First-principles data

## NaLi2NbO4 [I-42m, #121]
r²SCAN results
incompressibility: 51 GPa

## CuTaMo2S6 [P63/mcm, #193]
PBE results
volume: 17.4 Å3/atom

## BeAlPTe [Pmn21, #31]
r²SCAN+rVV10 results
formation energy per atom: -0.57 eV per atom

## K2GeF6 [P-3m1]
r²SCAN results
crystallographic density Dx: 3.50 g/cm³
energy above the lowest-energy combination of other phases: -76 meV atom⁻¹
cohesive energy (E_coh): 4.21 eV per atom
experimental value: density 3.32 g/cm³

## LiGdPb6 [P63/mmc, #194]
r²SCAN results
volume: 28.5 Å3/atom

## Eu2AlTaO6 [R-3, #148]
r²SCAN results
magnetization M: 1.40 Bohr magnetons per atom

## AgSb2F12 [P-1]
r²SCAN+rVV10 results
theoretical minimum direct band gap: 1.15 eV

## MnNi2Be [P4/mmm, #123]
r²SCAN+rVV10 results
crystallographic density Dx: 7.43 g/cm³
cohesive energy (E_coh): 4.66 eV per atom
DOS at EF: 0.17 per eV per atom